formula  system  functional  remark  thermochemical threshold at 0 K [eV]
gas-phase dissociative ionization e⁻ + MoCpMe → MoCp + CH3⁺ + 2 e⁻  -  CCSD(T)//ωB97X-D3(BJ)  not checked against measurements; some of this molecule's thresholds have a large triples correction  12.96
reaction RuOCl4(g) + e⁻ → RuOCl3⁻(g) + Cl(g)  -  ωB97M-V//ωB97X-D3(BJ)  not checked against measurements; unsure, as CCSD(T) disagrees  -2.69
dissociative ionization of gaseous Mo(CO)(PF3) to Mo(PF3)⁺ + CO + 2e⁻ by electron impact  -  CCSD(T)//ωB97X-D3(BJ)  not checked against measurements; a large triples correction; a ground state's spin is unsure  7.97
gas-phase electron-impact dissociative ionization CH2ClBr + e⁻ → H⁺ + CHClBr + 2e⁻  -  r2SCAN-D4//ωB97X-D3(BJ)  -  17.45
gas-phase ion-pair formation e⁻ + In(OiPr)2 → In(OiPr)⁻ + OiPr⁺ (rearranged) + e⁻  -  ωB97M-V//ωB97X-D3(BJ)  not checked against measurements  6.61
Cr⁺ + H + 2e⁻ channel of gas-phase CrH electron ionization  -  PBE0-D3(BJ)//ωB97X-D3(BJ)  not checked against measurements  9.13
dissociative ionization of gaseous RuH2(CO) by electron impact to give RuH2 + CO⁺ + 2 e⁻  -  B2GP-PLYP-D3(BJ)//ωB97X-D3(BJ)  not checked against measurements  16.75
reaction ScH2(NH2)(g) + e⁻ → ScH(NH2)⁻(g) + H(g)  -  B2GP-PLYP-D3(BJ)//ωB97X-D3(BJ)  not checked against measurements  2.44
gas-phase dissociative attachment (e + SnO(OH)2 → OH⁻ + SnO(OH))  -  PBE0-D3(BJ)//ωB97X-D3(BJ)  not checked against measurements  1.20
the gas-phase ion-pair formation e⁻ + Nb(NtBu)F2 → NbF2⁻ + NtBu⁺ (rearranged) + e⁻  -  r2SCAN-D4//ωB97X-D3(BJ)  not checked against measurements  10.30
gas-phase dissociative attachment (e + GeCl(OH)3 → OH⁻ + GeCl(OH)2)  -  PBE0-D3(BJ)//ωB97X-D3(BJ)  not checked against measurements  2.59
gas-phase dissociative electron attachment e⁻ + MoCpCl → MoCp⁻ + Cl  -  ωB97M-V//ωB97X-D3(BJ)  not checked against measurements  4.36
reaction Rh(O)H(g) + e⁻ → RhO⁻(g) + H(g)  -  B2GP-PLYP-D3(BJ)//ωB97X-D3(BJ)  not checked against measurements  1.03
the gas-phase dissociative electron attachment e⁻ + SnH2Br2 → SnHBr2 + H⁻  -  r2SCAN-D4//ωB97X-D3(BJ)  not checked against measurements  2.14
formation of the TaH2⁺/O⁻ ion pair in electron collisions with free Ta(O)H2 molecules  -  B2GP-PLYP-D3(BJ)//ωB97X-D3(BJ)  not checked against measurements  14.64
gas-phase ion-pair formation e⁻ + EtPO3H2 → CH2P(O)(OH)2⁻ + CH3⁺ + e⁻  parent molecule: ethylphosphonic acid  ωB97M-V//ωB97X-D3(BJ)  not checked against measurements  11.73
the gas-phase ion-pair formation e⁻ + PO2F → POF⁺ + O⁻ + e⁻  -  PBE0-D3(BJ)//ωB97X-D3(BJ)  not checked against measurements  15.08
gas-phase dissociative electron attachment e⁻ + ScHEt2 → ScHEt⁻ + C2H5  -  PBE0-D3(BJ)//ωB97X-D3(BJ)  not checked against measurements  2.07
gas-phase electron-impact dissociative ionization RuO2I + e⁻ → I⁺ + RuO2 + 2e⁻  -  B2GP-PLYP-D3(BJ)//ωB97X-D3(BJ)  not checked against measurements; includes a large, rough spin-orbit shift  12.79
dissociative ionization of gaseous Ga(OH)2 by electron impact to give Ga(OH) + OH⁺ + 2 e⁻  -  PBE0-D3(BJ)//ωB97X-D3(BJ)  not checked against measurements  15.09
gas-phase dissociative electron attachment e⁻ + AlPhCl2 → AlCl2 + Ph⁻  -  CCSD(T)//ωB97X-D3(BJ)  not checked against measurements  2.97
gas-phase dissociative ionization e⁻ + GeMe3(NHMe) → GeMe3 + NHMe⁺ (rearranged) + 2 e⁻  -  ωB97M-V//ωB97X-D3(BJ)  not checked against measurements  9.42
the gas-phase dissociative electron attachment e⁻ + AlH2(NEt2) → AlH2 + NEt2⁻  -  B2GP-PLYP-D3(BJ)//ωB97X-D3(BJ)  not checked against measurements  3.36
dissociative ionization of gaseous IrF(NH2) to IrF⁺ + NH2 + 2e⁻ by electron impact  -  ωB97M-V//ωB97X-D3(BJ)  not checked against measurements; a ground state's spin is unsure  12.96